First-principles data

Within r2SCAN+rVV10 with HSE06 band edges, Fm-3m NiSi2(111) on C2/m MgV2O6(001) (remark: this method failed a lab check: a barrier's change between two metals on one substrate) is found to have an electron Schottky barrier of 0.51 eV and a hole Schottky barrier of 3.47 eV.
Within r²SCAN, substitutional Si on the Ga site at the As-terminated ErAs(001)/GaAs(001) interface (incorporated dose: 0.78x10^14 at/cm2) (remark: a nearly equal site gives another shift; the Fermi level reaches a band edge; an idealized interface; this method failed its lab check on Si and Ge) is found to have an electron barrier change due to interface doping, ΦBn(doped) − ΦBn(clean) of -0.07 eV.
Within r2SCAN+rVV10 with HSE06 band edges, a film of hexagonal Zn(0001) on monoclinic ZrSe3(001) (remark: this method failed a lab check: a barrier's change between two metals on one substrate) is found to have an electron Schottky barrier of 0.36 eV and a hole Schottky barrier of 0.59 eV.
Within r2SCAN+rVV10, trigonal MgO2H2(0001) covered by α-Pa(110) is found to have a minimum atom–atom distance between film and substrate of 2.89 Å and an interface dipole of 1.68 eV.
orthorhombic LaFeO3(100) on rhombohedral BaTiO3(11-20) was studied in r2SCAN+rVV10 with HSE06 band edges, where its valence band discontinuity ΔEv (positive if higher in LaFeO3) equals 0.80 eV and its conduction band discontinuity ΔEc (positive if higher in LaFeO3) equals 0.79 eV.
I41md NbP(103) on I41/a BaWO4(001) was studied in r2SCAN+rVV10, where its minimum atom–atom distance between film and substrate equals 2.26 Å and its interface dipole equals 0.99 eV.
orthorhombic Ba2ZnSb2(110) covered by rhombohedral CdCl2(0001) was studied in r2SCAN+rVV10, where its W_sep equals 0.30 J/m², its minimum atom–atom distance between film and substrate equals 3.21 Å and its interface dipole equals 1.69 eV.
Within r2SCAN with HSE06 band edges, the VIr3/AlN(000-1) interface (remark: this method failed its lab check) is found to have an electron Schottky barrier of 2.07 eV and a hole Schottky barrier of 3.53 eV.
Within r2SCAN with HSE06 band edges, Sm on GaN(10-10) (remark: this method failed its lab check; 4f levels left out) is found to have an electron Schottky barrier of 0.68 eV and a hole Schottky barrier of 2.48 eV.
Within r2SCAN+rVV10 with HSE06 band edges, R-3c Ni3C(01-12) on R-3c Ga2O3(10-11) (remark: this method failed a lab check: a barrier's change between two metals on one substrate) is found to have an electron Schottky barrier of 1.13 eV and a hole Schottky barrier of 3.51 eV.
Within r²SCAN, a crystalline Zr3HfN4/amorphous Al2O3 stack, with 4.5 interfacial O atoms per nm² (remark: a learned potential made the glass) is found to have a workfunction of the detached gate metal of 5.288 eV.
MoTe2 on MoSe2 was studied in r2SCAN+rVV10 with HSE06 band edges (remark: this method failed a lab check: barrier for holes), where its valence band discontinuity ΔEv (positive if higher in MoSe2) equals -0.473 eV.
Within r2SCAN+rVV10, orthorhombic PbZrO3(100) covered by orthorhombic AgCuS(010) is found to have a W_sep of 0.56 J/m², a minimum atom–atom distance between film and substrate of 1.86 Å and an interface dipole of 0.66 eV.
F-43m InSb(110) on R-3m NaHoS2(10-14) was studied in r2SCAN+rVV10, where its W_sep equals 0.32 J/m², its minimum atom–atom distance between film and substrate equals 2.73 Å and its interface dipole equals 0.39 eV.
amorphous Sc0.9Ta0.1O1.6 on GaN was studied in r2SCAN with hybrid band edges (remark: a learned potential made the glass), where its valence band offset (hole barrier) equals 0.894 eV.
monoclinic Ga2O3(100) covered by orthorhombic YCuS2(100) was studied in r2SCAN+rVV10, where its W_sep equals 0.42 J/m², its minimum atom–atom distance between film and substrate equals 2.36 Å and its interface dipole equals 0.83 eV.
Within r2SCAN+rVV10, Pnma PtSi(101) on Pnnm PtO2(010) is found to have a minimum atom–atom distance between film and substrate of 1.64 Å and an interface dipole of -2.21 eV.
Within r2SCAN+rVV10, rock-salt NdTe(100) covered by tetragonal WSi2(001) is found to have a W_sep of 2.27 J/m², a minimum atom–atom distance between film and substrate of 3.12 Å and a contact potential difference of 1.57 eV.
Within r2SCAN+rVV10, tetragonal PtS(112) covered by hexagonal NbAu2(10-10) (remark: this method failed a lab check: work of separation) is found to have a W_sep of 3.39 J/m².
P31c Si3N4(10-10) on Fd-3m Ge(110) was studied in r2SCAN+rVV10 with HSE06 band edges, where its valence band discontinuity ΔEv (positive if higher in Si3N4) equals -2.10 eV and its conduction band discontinuity ΔEc (positive if higher in Si3N4) equals 3.37 eV.
ML WSSe (S side down)/Mo(100) was studied in r2SCAN+rVV10, where its Wad (unrelaxed) equals 1.844 J/m², its monolayer–substrate separation equals 2.199 Å, its work function Φ of the contact equals 3.910 eV and its ΔE_vac on adding the sheet equals -0.088 eV.
Within r²SCAN, Li (interstitial) at the boundary between the GaP layer and the underlying Si(001) (incorporated dose: 1.69x10^14 at/cm2) is found to have a ΔE (interstitial in Si bulk minus main interface site) of -0.02 eV, a ΔE (interface interstitial minus main interface site) of 0.00 eV and an energy change on moving from the main interface site to an interstitial site in the interior of GaP of 0.36 eV.
Within r2SCAN with HSE06 band edges, the Zr3Si2/Si(001) interface, with O segregation (remark: this method failed its lab check) is found to have an electron Schottky barrier of 0.18 eV and a hole Schottky barrier of 0.93 eV.
Within a dielectric-dependent hybrid + SOC, K0.5Ag0.5NbO3/LaAlO3 (substrate: NdGaO3(001)) is found to have a valence band discontinuity ΔEv (positive if higher in K0.5Ag0.5NbO3) of 0.613 eV, a calculated energy gap of K0.5Ag0.5NbO3 of 2.433 eV and a calculated energy gap of LaAlO3 of 5.436 eV.